Compound, Symmetry, Case, Functional, μ(Cd) [Bohr magnetons]
nickel, Fm-3m, "solute Cd on the (100) surface, stepped (9 -1 1) surface without reconstruction, 11.0 Å terraces, steps parallel to [011], one first-layer Ni at the bottom of the step replaced by Cd every 7.3 Å along the step", DFT (PBEsol), 0.0